TlYI4 (C2/m) by r²SCAN+rVV10 -> average Bader volume of Tl 33.9 Å³, average Bader volume of Y 16.0 Å³, average Bader volume of I 50.2 Å³
LiFeHP2O7 (P-1, #2) by r²SCAN+U -> energy above hull (E_hull) 16 meV per atom, ρ 3.13 g/cm3